Formula, Space group, System, Functional, Remark, Result
amorphous In-Ga-Zn-O (In:Ga:Zn = 2:1:1), -, "Ga atom (bonded to 4 O; 2.97 Å from the defect) at an O vacancy holding one H (charge +1; as H on metal; the missing O was bonded to 1 In, 1 Ga and 1 Zn; nearest metals Zn at 1.7 Å, In at 2.1 Å, Ga at 2.5 Å, Ga at 3.0 Å and Zn at 3.6 Å)", r2SCAN meta-GGA, "not checked against measurements; a learned potential made the glass; includes a lasting rearrangement of the glass; without the cell's charged background, about 0.2 eV higher per unit of positive charge; with the core hole its sign may differ", initial-state Ga 1s core-level binding energy shift relative to the Ga average in the defect-free film 0.51 eV; initial-state ΔBE(Ga 1s) vs. the same atom without the defect 0.09 eV
gas-phase reaction Co(acac)2 + H2 → CoH(acac) + Hacac, -, acac: acetylacetonato, ωB97M(2)//PBE0-D3(BJ), not checked against measurements, reaction enthalpy ΔH_r at T = 298 K 185.5 kJ/mol
third transition state in the aqueous cleavage of the Si-O bond of Si(CH(CH3)2)(OH)2-OSiH3 (a cluster model of a low-k film or a silane's monolayer) by HF, -, "3 further explicit waters, etchant at 1 mol/L, associative path; at this point: Si-O breaks", ωB97M-V/SMD//B3LYP-D4, -, bond order (Wiberg) of the Si–O linkage to the departing fragment 0.17; intrinsic atomic orbital (IAO) charge on the Si center 1.84 e; IAO charge on the leaving O -0.88 e
Si2ON2, Cmc21, Ag on Si's site, G0W0@r2SCAN + r2SCAN relaxation energies, less sure for a partly filled d or f shell; the host's gap may be too narrow; not converged with the cell's size; not checked against measurements, double acceptor level (-/2-) above E_v 3.27 eV
Ni-doped Σ3 (112)[1-10] symmetric tilt grain boundary of fcc Cu, -, one solute atom per 0.63 nm², RPBE, only its sign in r2SCAN was checked against measurements, "change in Griffith work of interfacial separation per solute atom (Rice-Wang, negative if embrittling), solute at the energetically preferred site on either fracture surface 0.01 eV"
CO on CoSi(100) with mixed Co/Si termination, -, 1.17 nm² cell, RPBE//rev-vdW-DF2, not checked against measurements, "coverage-averaged adsorption energy at 0.9/nm², per adsorbate, negative when stable -1.72 eV; coverage-averaged adsorption energy at 3.4/nm², per adsorbate, negative when stable -1.72 eV; coverage-averaged adsorption energy at 5.1/nm², per adsorbate, negative when stable -1.71 eV; coverage-averaged adsorption energy at 6.0/nm², per adsorbate, negative when stable -1.47 eV; coverage-averaged adsorption energy at 8.5/nm², per adsorbate, negative when stable -1.00 eV; coverage-averaged adsorption energy at 10.2/nm², per adsorbate, negative when stable -0.79 eV"
"EtOH adsorbed on Si(100)-(2×1), with one NH2 and one H on each dimer, and every NH2 on the same side of the row", -, "coverage 0.85 per nm², intact", HSE06-D3//r2SCAN+rVV10, not checked against measurements, E_ads (negative for stable adsorption) -0.64 eV
GaN, P6_3mc, "wurtzite structure, in tension along [2-1-13], other stresses relaxed", r2SCAN meta-GGA, -, "lowest normal-mode frequency of a small supercell at tensile strain ε = 17.5% (centre-of-mass translations omitted, negative for an unstable mode) 2.46 THz"